hydroxylated α-Al2O3(0001) (15.3 bridging OH/nm²), surface O atom (bonded to 2 Al, and to Si of the adsorbate; level with the adsorbate-free surface's top heavy atom; one of 2 alike) beside the adsorbed product of the step O-H* + O-SiCl3* → (O)2SiCl2* + HCl (earlier: SiCl4 binds at O-H and loses Cl as HCl), coverage 0.73 × 10¹⁴ cm⁻² | r²SCAN ΔSCF on r²SCAN+rVV10 geometries (remark: its lab check passed, but had no case like this; the product may have lower forms) | core-level O 1s binding energy (from the vacuum level of the adsorbate-free surface, calibrated to one measured line): 534.95 eV | core-level O 1s binding-energy shift (relative to the substrate's own line): 0.71 eV | initial-state part of the O 1s shift (relative to the substrate's own line): 0.41 eV | final-state (screening) part of the O 1s shift (relative to the substrate's own line): 0.30 eV
clean m-HfO2(001), surface O atom (bonded to 2 Hf, and to Si of the adsorbate; 0.3 Å above the adsorbate-free surface's top heavy atom) beside reacted SiCl4 (split into Cl3Si (on Hf and O) and Cl (on Hf)), coverage 0.95 × 10¹⁴ cm⁻² | HSE06 ΔSCF on r²SCAN+rVV10 geometries (remark: its lab check passed, but had no case like this; the surface is metastable, as it has a lower form; includes a rearrangement of the slab; other products may be lower) | core-level O 1s binding energy (from the vacuum level of the adsorbate-free surface, calibrated to one measured line): 537.35 eV | core-level O 1s binding-energy shift (relative to the substrate's own line): 1.31 eV
amorphous SiO2 with a surface OH density of 4.1 nm⁻², surface O atom (bonded to Si, and to Si of the adsorbate; 0.4 Å below the adsorbate-free surface's top heavy atom) beside the adsorbed product of the step O-Si(OMe)3* + H2O → O-Si(OH)(OMe)2* + MeOH (earlier: Si(OMe)4 binds at O-H and loses OMe as MeOH), coverage 0.69 × 10¹⁴ cm⁻² | PBEsol ΔSCF on r²SCAN+rVV10 geometries (remark: its lab check passed, but had no case like this; one small patch, and a learned potential made the glass; the surface is metastable, as it has a lower form; the product may have lower forms) | core-level O 1s binding energy (from the vacuum level of the adsorbate-free surface, calibrated to one measured line): 538.01 eV | core-level O 1s binding-energy shift (relative to the substrate's own line): -0.15 eV
hydroxyl-terminated bixbyite In2O3(111) with 3.4 bridging OH groups per square nanometer, O atom (in CHO2; bonded to C, and to In of the surface; one of 2 alike) of the adsorbed product of the step OH* + HCOOH → O2CH* + H2O, coverage 0.56 × 10¹⁴ cm⁻² | r²SCAN ΔSCF on r²SCAN+rVV10 geometries (remark: the product may have lower forms) | core-level O 1s binding energy (from the vacuum level of the adsorbate-free surface, calibrated to one measured line): 536.40 eV | core-level O 1s binding-energy shift (relative to the substrate's own line): 2.53 eV | initial-state part of the O 1s shift (relative to the substrate's own line): 1.03 eV | final-state (screening) part of the O 1s shift (relative to the substrate's own line): 1.50 eV
amorphous Al2O3 between TiN(001) electrodes, O atom (bonded to 3 Al at 1.73 to 1.82 Å; 2.7 Å from the defect's centre; 3.8 Å into the amorphous Al2O3 from the electrode's outer plane) at interstitial O (1.9 Å into the amorphous Al2O3 from the electrode's outer plane) in a stack | r²SCAN ΔSCF (remark: atoms' shifts narrowly missed their lab check; one small model of the interface; the stack has a lower, rebuilt form; includes a wider rearrangement of the stack; the oxide's binding energies are probably too high) | core-level O 1s binding energy (from the Fermi level, calibrated to one measured line): 532.57 eV
TiN(001)/m-HfO2(010)/TiN(001) stack with 7.5 extra O atoms per nm², O atom (bonded to 2 Ti at 1.92 to 1.94 Å and 1 Hf at 2.10 Å; bonded to the added Ti; 2.0 Å into the monoclinic HfO2(010) from the electrode's outer plane) at Ti on Hf's site (2.9 Å into the monoclinic HfO2(010) from the electrode's outer plane) in a stack | r²SCAN ΔSCF (remark: atoms' shifts narrowly missed their lab check; one small model of the interface; the oxide's binding energies are probably too high) | core-level O 1s binding energy (from the Fermi level, calibrated to one measured line): 530.00 eV
β-Si3N4(0001) (6.0 OH/nm², 6.0 NH/nm²), O atom (bonded to N and Si of the surface; accepting an H bond from O) of adsorbed atomic O, coverage 0.67 × 10¹⁴ cm⁻² | r²SCAN ΔSCF on r²SCAN+rVV10 geometries (remark: its lab check passed, but had no case like this; the surface is metastable, as it has a lower form; a bond of the surface opens; less sure, as electrons probably drifted into a level that the hole pulls down) | core-level O 1s binding energy (from the vacuum level of the adsorbate-free surface, calibrated to one measured line): 538.55 eV
amorphous HfO2 between Ti3AlC(001) electrodes, O atom (bonded to 1 Ti at 2.04 Å, 2 Hf at 2.12 to 2.20 Å and 1 La at 2.51 Å; bonded to the added La; 2.1 Å into the amorphous HfO2 from the electrode's outer plane) at La on Hf's site (2.7 Å into the amorphous HfO2 from the electrode's outer plane) in a stack | r²SCAN ΔSCF (remark: atoms' shifts narrowly missed their lab check; one small model of the interface; the stack's own moments are left out; the oxide's binding energies are probably too high) | core-level O 1s binding energy (from the Fermi level, calibrated to one measured line): 531.30 eV
pristine (010) facet of Pnma NiSi (smallest lattice constant b), O atom (bonded to H and C, and to Si of the surface) of intact adsorbed tBuOH, coverage 0.89 × 10¹⁴ cm⁻² | r²SCAN ΔSCF on r²SCAN+rVV10 geometries (remark: its lab check passed, but had no case like this; the thin slab distorts; the surface is metastable, as it has a lower form) | core-level O 1s binding energy (from the Fermi level, calibrated to one measured line): 533.67 eV
(0001) face of hexagonal-phase La2O3 after hydroxylation, with OH at an areal density of 10.0 nm⁻², surface O atom (bonded to H and 2 La; 0.2 Å above the adsorbate-free surface's top heavy atom) beside reacted F2 (split into 2 × F (on La)), coverage 0.83 × 10¹⁴ cm⁻² | HSE06 ΔSCF on r²SCAN+rVV10 geometries (remark: its lab check passed, but had no case like this; one of several forms of this termination; the surface is metastable, as it has a lower form; other products may be lower; a little less sure, as it converged slowly) | core-level O 1s binding energy (from the vacuum level of the adsorbate-free surface, calibrated to one measured line): 534.18 eV
bare Co(0001), O atom (in C11H10Co2O5; bonded to C; O-C 1.18 Å) of the adsorbed product of the step CCTBA → CO* + C11H10Co2O5* (CCTBA dissociates at its Co-C bond), coverage 1.19 per nm² | RPBE ΔSCF on r²SCAN+rVV10 geometries (remark: its lab check passed, but had no case like this; the product may have lower forms) | core-level O 1s binding energy (from the Fermi level, calibrated to one measured line): 531.17 eV
0.25 ML O(hcp)/Ru(0001)-(2×2), surface O atom (bonded to Ru, and to Si of the adsorbate; 0.9 Å above the adsorbate-free surface's top heavy atom) beside intact adsorbed SiH2, coverage 0.99 × 10¹⁴ cm⁻² | r²SCAN ΔSCF on r²SCAN+rVV10 geometries (remark: its lab check passed, but had no case like this; a bond of the surface opens) | core-level O 1s binding energy (from the Fermi level, calibrated to one measured line): 528.97 eV